Calculated properties

the gas-phase protolysis Ni(CH2CHCH2)2 + HI → Ni(CH2CHCH2)I + CH3CHCH2
functional: transition-state theory with Eckart tunneling on PBE0-D3(BJ)//ωB97X-D3(BJ)
remark: the same calculation in ωB97M-V missed its lab check on rates
decadic logarithm of the reaction rate constant in cm³ per molecule per second at 100 °C in the high-pressure limit: -13.6
decadic logarithm of the reaction rate constant in cm³ per molecule per second at 200 °C in the high-pressure limit: -13.5
decadic logarithm of the reaction rate constant in cm³ per molecule per second at 300 °C in the high-pressure limit: -13.4
decadic logarithm of the reaction rate constant in cm³ per molecule per second at 400 °C in the high-pressure limit: -13.3

gas-phase ligand exchange Cu(hfac)(cod) + BH3 → CuH(cod) + BH2OC(CF3)(CHC(CF3)(O)), cod: 1,5-cyclooctadiene, hfac: hexafluoroacetylacetonate
functional: transition-state theory with Eckart tunneling on PBE0-D3(BJ)//ωB97X-D3(BJ)
remark: not checked against measurements
decadic logarithm of the reaction rate constant in cm³ per molecule per second at 100 °C in the high-pressure limit: -24.7
decadic logarithm of the reaction rate constant in cm³ per molecule per second at 200 °C in the high-pressure limit: -22.3
decadic logarithm of the reaction rate constant in cm³ per molecule per second at 300 °C in the high-pressure limit: -20.8
decadic logarithm of the reaction rate constant in cm³ per molecule per second at 400 °C in the high-pressure limit: -19.6

reaction of Co(CH2CHCH2)(CO)3 with SiHCl3 to form Co(SiCl3)(CO)3 and CH3CHCH2 in the gas phase
functional: transition-state theory with Eckart tunneling on PW6B95-D3(BJ)//ωB97X-D3(BJ)
remark: not checked against measurements; part of the path wasn't followed, so the barrier may be higher
decadic logarithm of the reaction rate constant in cm³ per molecule per second at 100 °C in the high-pressure limit: -26.0
decadic logarithm of the reaction rate constant in cm³ per molecule per second at 200 °C in the high-pressure limit: -23.7
decadic logarithm of the reaction rate constant in cm³ per molecule per second at 300 °C in the high-pressure limit: -22.2
decadic logarithm of the reaction rate constant in cm³ per molecule per second at 400 °C in the high-pressure limit: -21.1

the gas-phase addition Ta((CH3)3CN)(N(CH3)2)3 + BCl3 → Ta(BCl2NC(CH3)3)(N(CH3)2)3Cl
functional: transition-state theory with Eckart tunneling on PW6B95-D3(BJ)//ωB97X-D3(BJ)
remark: not checked against measurements; a lower saddle may exist; overstated, as the saddle lies below the reactants; may be far slower at low pressure
decadic logarithm of the reaction rate constant in cm³ per molecule per second at 100 °C in the high-pressure limit: -14.8
decadic logarithm of the reaction rate constant in cm³ per molecule per second at 200 °C in the high-pressure limit: -15.0
decadic logarithm of the reaction rate constant in cm³ per molecule per second at 300 °C in the high-pressure limit: -15.1
decadic logarithm of the reaction rate constant in cm³ per molecule per second at 400 °C in the high-pressure limit: -15.1

exchange reaction Ti(CH3)2I2(g) + Al(CH3)3(g) → Ti(CH3)3I(g) + Al(CH3)2I(g)
functional: transition-state theory with Eckart tunneling on r²SCAN-D4//ωB97X-D3(BJ)
remark: not checked against measurements; a lower saddle may exist; part of the path wasn't followed, so the barrier may be higher
decadic logarithm of the reaction rate constant in cm³ per molecule per second at 100 °C in the high-pressure limit: -19.9
decadic logarithm of the reaction rate constant in cm³ per molecule per second at 200 °C in the high-pressure limit: -19.0
decadic logarithm of the reaction rate constant in cm³ per molecule per second at 300 °C in the high-pressure limit: -18.4
decadic logarithm of the reaction rate constant in cm³ per molecule per second at 400 °C in the high-pressure limit: -17.9

gas-phase protolysis Rh(C2H4)2(acac) + HBr → Rh(C2H4)2Br + Hacac, Hacac: acetylacetone (enol), acac: acetylacetonate
functional: transition-state theory with Eckart tunneling on PBE0-D3(BJ)//ωB97X-D3(BJ)
remark: the same calculation in ωB97M-V missed its lab check on rates
decadic logarithm of the reaction rate constant in cm³ per molecule per second at 100 °C in the high-pressure limit: -14.7
decadic logarithm of the reaction rate constant in cm³ per molecule per second at 200 °C in the high-pressure limit: -14.4
decadic logarithm of the reaction rate constant in cm³ per molecule per second at 300 °C in the high-pressure limit: -14.1
decadic logarithm of the reaction rate constant in cm³ per molecule per second at 400 °C in the high-pressure limit: -14.0

gas-phase reaction NbCl5 + CH3CH2OH → Nb(CH3CH2O)Cl4 + HCl
functional: transition-state theory with Eckart tunneling on PBE0-D3(BJ)//ωB97X-D3(BJ)
remark: the same calculation in ωB97M-V missed its lab check on rates; overstated, as the saddle lies below the reactants
decadic logarithm of the reaction rate constant in cm³ per molecule per second at 100 °C in the high-pressure limit: -13.6
decadic logarithm of the reaction rate constant in cm³ per molecule per second at 200 °C in the high-pressure limit: -13.8
decadic logarithm of the reaction rate constant in cm³ per molecule per second at 300 °C in the high-pressure limit: -13.9
decadic logarithm of the reaction rate constant in cm³ per molecule per second at 400 °C in the high-pressure limit: -14.0

gas-phase reaction of Nb(N(CH3)2)5 with CH3OH to form Nb(N(CH3)2)4(CH3O) and HN(CH3)2
functional: transition-state theory with Eckart tunneling on ωB97M-V//ωB97X-D3(BJ)
remark: this method missed its lab check on rates; overstated, as the saddle lies below the reactants
decadic logarithm of the reaction rate constant in cm³ per molecule per second at 100 °C in the high-pressure limit: -14.6
decadic logarithm of the reaction rate constant in cm³ per molecule per second at 200 °C in the high-pressure limit: -14.8
decadic logarithm of the reaction rate constant in cm³ per molecule per second at 300 °C in the high-pressure limit: -14.9
decadic logarithm of the reaction rate constant in cm³ per molecule per second at 400 °C in the high-pressure limit: -14.9

the gas-phase ligand exchange Ru(acac)2(CO)2 + SiH(CH3)3 → RuH(acac)(CO)2 + Si(CH3)3(OC(CH3)(CHC(CH3)(O))), acac: acetylacetonate
functional: transition-state theory with Eckart tunneling on r²SCAN-D4//ωB97X-D3(BJ)
remark: not checked against measurements; part of the path wasn't followed, so the barrier may be higher
decadic logarithm of the reaction rate constant in cm³ per molecule per second at 100 °C in the high-pressure limit: -26.3
decadic logarithm of the reaction rate constant in cm³ per molecule per second at 200 °C in the high-pressure limit: -24.0
decadic logarithm of the reaction rate constant in cm³ per molecule per second at 300 °C in the high-pressure limit: -22.5
decadic logarithm of the reaction rate constant in cm³ per molecule per second at 400 °C in the high-pressure limit: -21.5

the gas-phase protolysis Hf(CH3O)(NH2)3 + NH3 → Hf(NH2)4 + CH3OH
functional: transition-state theory with Eckart tunneling on CCSD(T)//ωB97X-D3(BJ)
remark: the same calculation in ωB97M-V missed its lab check on rates; its basis overbinds saddles with such heavy atoms, so the barrier is probably too low
decadic logarithm of the reaction rate constant in cm³ per molecule per second at 100 °C in the high-pressure limit: -19.8
decadic logarithm of the reaction rate constant in cm³ per molecule per second at 200 °C in the high-pressure limit: -18.0
decadic logarithm of the reaction rate constant in cm³ per molecule per second at 300 °C in the high-pressure limit: -17.1
decadic logarithm of the reaction rate constant in cm³ per molecule per second at 400 °C in the high-pressure limit: -16.4

exchange reaction TiF4(g) + SnCl4(g) → TiClF3(g) + SnCl3F(g)
functional: transition-state theory with Eckart tunneling on PBE0-D3(BJ)//ωB97X-D3(BJ)
remark: not checked against measurements
decadic logarithm of the reaction rate constant in cm³ per molecule per second at 100 °C in the high-pressure limit: -19.1
decadic logarithm of the reaction rate constant in cm³ per molecule per second at 200 °C in the high-pressure limit: -18.0
decadic logarithm of the reaction rate constant in cm³ per molecule per second at 300 °C in the high-pressure limit: -17.3
decadic logarithm of the reaction rate constant in cm³ per molecule per second at 400 °C in the high-pressure limit: -16.8

gas-phase reaction SiCl(NH2)3 + NH3 → Si(NH2)4 + HCl
functional: transition-state theory with Eckart tunneling on PW6B95-D3(BJ)//ωB97X-D3(BJ)
remark: the same calculation in ωB97M-V missed its lab check on rates
decadic logarithm of the reaction rate constant in cm³ per molecule per second at 100 °C in the high-pressure limit: -18.3
decadic logarithm of the reaction rate constant in cm³ per molecule per second at 200 °C in the high-pressure limit: -17.4
decadic logarithm of the reaction rate constant in cm³ per molecule per second at 300 °C in the high-pressure limit: -16.8
decadic logarithm of the reaction rate constant in cm³ per molecule per second at 400 °C in the high-pressure limit: -16.4

gas-phase reaction SiH(CH3)3 + CH3SH → SiH(CH3)2(SCH3) + CH4
functional: transition-state theory with Eckart tunneling on CCSD(T)//ωB97X-D3(BJ)
remark: the same calculation in ωB97M-V missed its lab check on rates
decadic logarithm of the reaction rate constant in cm³ per molecule per second at 100 °C in the high-pressure limit: -45.5
decadic logarithm of the reaction rate constant in cm³ per molecule per second at 200 °C in the high-pressure limit: -38.9
decadic logarithm of the reaction rate constant in cm³ per molecule per second at 300 °C in the high-pressure limit: -34.6
decadic logarithm of the reaction rate constant in cm³ per molecule per second at 400 °C in the high-pressure limit: -31.5

MoOCl3 + SiF2 → MoO(SiClF2)Cl2 (insertion, gas phase)
functional: transition-state theory with Eckart tunneling on r²SCAN-D4//ωB97X-D3(BJ)
remark: the same calculation in ωB97M-V missed its lab check on rates; in ωB97M-V at 300 °C it's limited by collisions, so only an upper bound; overstated, as the saddle lies below the reactants; may be far slower at low pressure
decadic logarithm of the reaction rate constant in cm³ per molecule per second at 100 °C in the high-pressure limit: -9.5
decadic logarithm of the reaction rate constant in cm³ per molecule per second at 200 °C in the high-pressure limit: -9.5
decadic logarithm of the reaction rate constant in cm³ per molecule per second at 300 °C in the high-pressure limit: -9.4
decadic logarithm of the reaction rate constant in cm³ per molecule per second at 400 °C in the high-pressure limit: -9.4

the gas-phase abstraction SnCl2 + SiCl3 → SnCl + SiCl4
functional: transition-state theory with Eckart tunneling on ωB97M-V//ωB97X-D3(BJ)
remark: overstated, as the saddle lies below the reactants
decadic logarithm of the reaction rate constant in cm³ per molecule per second at 100 °C in the high-pressure limit: -11.6
decadic logarithm of the reaction rate constant in cm³ per molecule per second at 200 °C in the high-pressure limit: -12.3
decadic logarithm of the reaction rate constant in cm³ per molecule per second at 300 °C in the high-pressure limit: -12.8
decadic logarithm of the reaction rate constant in cm³ per molecule per second at 400 °C in the high-pressure limit: -13.2

addition MoOCl3(g) + HI(g) → Mo(OH)Cl3I(g)
functional: transition-state theory with Eckart tunneling on r²SCAN-D4//ωB97X-D3(BJ)
remark: not checked against measurements; may be far slower at low pressure
decadic logarithm of the reaction rate constant in cm³ per molecule per second at 100 °C in the high-pressure limit: -18.6
decadic logarithm of the reaction rate constant in cm³ per molecule per second at 200 °C in the high-pressure limit: -17.7
decadic logarithm of the reaction rate constant in cm³ per molecule per second at 300 °C in the high-pressure limit: -17.1
decadic logarithm of the reaction rate constant in cm³ per molecule per second at 400 °C in the high-pressure limit: -16.6

the gas-phase protolysis Mo(CH2CHCH2)Cp(CO)2 + CH3CH(CH3)OH → Mo(CH3CH(CH3)O)Cp(CO)2 + CH3CHCH2
functional: transition-state theory with Eckart tunneling on r²SCAN-D4//ωB97X-D3(BJ)
remark: the same calculation in ωB97M-V missed its lab check on rates
decadic logarithm of the reaction rate constant in cm³ per molecule per second at 100 °C in the high-pressure limit: -24.4
decadic logarithm of the reaction rate constant in cm³ per molecule per second at 200 °C in the high-pressure limit: -22.6
decadic logarithm of the reaction rate constant in cm³ per molecule per second at 300 °C in the high-pressure limit: -21.4
decadic logarithm of the reaction rate constant in cm³ per molecule per second at 400 °C in the high-pressure limit: -20.5

gas-phase reaction W(NH2)Cl5 + NH3 → W(NH2)2Cl4 + HCl
functional: transition-state theory with Eckart tunneling on ωB97M-V//ωB97X-D3(BJ)
remark: this method missed its lab check on rates
decadic logarithm of the reaction rate constant in cm³ per molecule per second at 100 °C in the high-pressure limit: -18.9
decadic logarithm of the reaction rate constant in cm³ per molecule per second at 200 °C in the high-pressure limit: -18.0
decadic logarithm of the reaction rate constant in cm³ per molecule per second at 300 °C in the high-pressure limit: -17.3
decadic logarithm of the reaction rate constant in cm³ per molecule per second at 400 °C in the high-pressure limit: -16.8

gas-phase reaction Ta(CH3)3Cl2 + N2H4 → Ta(NH2NH)(CH3)3Cl + HCl
functional: transition-state theory with Eckart tunneling on ωB97M-V//ωB97X-D3(BJ)
remark: this method missed its lab check on rates; one step's saddle wasn't found in DFT
decadic logarithm of the reaction rate constant in cm³ per molecule per second at 100 °C in the high-pressure limit: -15.1
decadic logarithm of the reaction rate constant in cm³ per molecule per second at 200 °C in the high-pressure limit: -15.0
decadic logarithm of the reaction rate constant in cm³ per molecule per second at 300 °C in the high-pressure limit: -14.8
decadic logarithm of the reaction rate constant in cm³ per molecule per second at 400 °C in the high-pressure limit: -14.7

the gas-phase oxidative addition Rh(C2H4)2(acac) + HI → RhH(C2H4)2(acac)I, acac: acetylacetonate
functional: transition-state theory with Eckart tunneling on PBE0-D3(BJ)//ωB97X-D3(BJ)
remark: the same calculation in ωB97M-V missed its lab check on rates; part of the path wasn't followed, so the barrier may be higher; may be far slower at low pressure
decadic logarithm of the reaction rate constant in cm³ per molecule per second at 100 °C in the high-pressure limit: -14.1
decadic logarithm of the reaction rate constant in cm³ per molecule per second at 200 °C in the high-pressure limit: -14.0
decadic logarithm of the reaction rate constant in cm³ per molecule per second at 300 °C in the high-pressure limit: -14.0
decadic logarithm of the reaction rate constant in cm³ per molecule per second at 400 °C in the high-pressure limit: -13.9

gas-phase reaction SiCl(CH3)3 + CH3CH2OH → SiCl(CH3)2(OCH2CH3) + CH4
functional: transition-state theory with Eckart tunneling on CCSD(T)//ωB97X-D3(BJ)
remark: the same calculation in ωB97M-V missed its lab check on rates
decadic logarithm of the reaction rate constant in cm³ per molecule per second at 100 °C in the high-pressure limit: -37.3
decadic logarithm of the reaction rate constant in cm³ per molecule per second at 200 °C in the high-pressure limit: -32.6
decadic logarithm of the reaction rate constant in cm³ per molecule per second at 300 °C in the high-pressure limit: -29.6
decadic logarithm of the reaction rate constant in cm³ per molecule per second at 400 °C in the high-pressure limit: -27.4

gas-phase reaction SiCl2(OCH3)2 + CH3OH → SiCl(OCH3)3 + HCl
functional: transition-state theory with Eckart tunneling on PBE0-D3(BJ)//ωB97X-D3(BJ)
remark: the same calculation in ωB97M-V missed its lab check on rates; part of the path wasn't followed, so the barrier may be higher
decadic logarithm of the reaction rate constant in cm³ per molecule per second at 100 °C in the high-pressure limit: -23.8
decadic logarithm of the reaction rate constant in cm³ per molecule per second at 200 °C in the high-pressure limit: -21.9
decadic logarithm of the reaction rate constant in cm³ per molecule per second at 300 °C in the high-pressure limit: -20.6
decadic logarithm of the reaction rate constant in cm³ per molecule per second at 400 °C in the high-pressure limit: -19.7

gas-phase ligand exchange Ti(N(CH3)2)3Cp + Al(CH3)3 → Ti(N(CH3)2)2(CH3)Cp + Al(N(CH3)2)(CH3)2
functional: transition-state theory with Eckart tunneling on r²SCAN-D4//ωB97X-D3(BJ)
remark: not checked against measurements; overstated, as the saddle lies below the reactants
decadic logarithm of the reaction rate constant in cm³ per molecule per second at 100 °C in the high-pressure limit: -18.7
decadic logarithm of the reaction rate constant in cm³ per molecule per second at 200 °C in the high-pressure limit: -18.5
decadic logarithm of the reaction rate constant in cm³ per molecule per second at 300 °C in the high-pressure limit: -18.3
decadic logarithm of the reaction rate constant in cm³ per molecule per second at 400 °C in the high-pressure limit: -18.1

the gas-phase protolysis Pt(CH3O)2F4 + CH3OH → Pt(CH3O)3F3 + HF
functional: transition-state theory with Eckart tunneling on PBE0-D3(BJ)//ωB97X-D3(BJ)
remark: the same calculation in ωB97M-V missed its lab check on rates; strong spin-orbit coupling is left out
decadic logarithm of the reaction rate constant in cm³ per molecule per second at 100 °C in the high-pressure limit: -22.5
decadic logarithm of the reaction rate constant in cm³ per molecule per second at 200 °C in the high-pressure limit: -20.6
decadic logarithm of the reaction rate constant in cm³ per molecule per second at 300 °C in the high-pressure limit: -19.4
decadic logarithm of the reaction rate constant in cm³ per molecule per second at 400 °C in the high-pressure limit: -18.5